Calculated properties

Q: What does r²SCAN give for Zr5Zn4 (space group P63/mcm)?
A: The resistivity times mean free path along worst axis is 31.8 ×10⁻¹⁶ Ω m².

Task: estimate the r²SCAN result for Pd₆CuSn₂ (space group P4₂/mnm, No. 136).
Answer: resistivity times mean free path along worst axis 13.1 ×10⁻¹⁶ Ω m²

Task: estimate the r²SCAN result for NbRh4In3 (space group I4/mmm).
Answer: resistivity times mean free path along worst axis 43.7 ×10⁻¹⁶ Ω m²

Task: estimate the r²SCAN result for CaSc₂Zn₃ (space group P4/mmm, No. 123).
Answer: resistivity times mean free path along worst axis 23.3 ×10⁻¹⁶ Ω m²

Task: estimate the r²SCAN result for Ti₉W₄Co (space group P6₃/mmc, No. 194).
Answer: resistivity times mean free path along worst axis 33.4 ×10⁻¹⁶ Ω m²

Q: What does r²SCAN give for Sc₈AsTe₄Se₃ (space group R3̄m, No. 166)?
A: The resistivity times mean free path along worst axis is 48.3 ×10⁻¹⁶ Ω m².

Q: What does r²SCAN give for La₂Mg₃Ni₂Zn (space group Cm, No. 8)?
A: The resistivity times mean free path along worst axis is 34.4 ×10⁻¹⁶ Ω m².

Q: What does r2SCAN+rVV10 give for In₄As₃Se (space group I4̄2m, No. 121)?
A: The resistivity times mean free path along worst axis is 31.6 ×10⁻¹⁶ Ω m².

Q: What does r2SCAN+rVV10 give for PdTe2 (space group Pnnm)?
A: The resistivity times mean free path along worst axis is 23.7 ×10⁻¹⁶ Ω m².

Q: What does r²SCAN give for epsilon-Au₃In?
A: The resistivity times mean free path along worst axis is 10.9 ×10⁻¹⁶ Ω m².

Q: What does r²SCAN give for TiMnP (space group P6̄2m, No. 189)?
A: The resistivity times mean free path along worst axis is 30.5 ×10⁻¹⁶ Ω m² and the spin polarisation of current is -34 %.

Q: What does r²SCAN give for Ti₈FeZn₃ (space group P4/mmm, No. 123)?
A: The resistivity times mean free path along worst axis is 46.3 ×10⁻¹⁶ Ω m².